Calculated properties

r2SCAN predicts that P segregant at the Σ3 (112)[1$\bar{1}$0] STGB in bcc W (on the most open W site of the GB, 1 solute/0.74 nm²) (remark: this method missed its lab check) has an energy of the segregated solute minus that of the solute on a substitutional site in bulk W of -0.19 eV.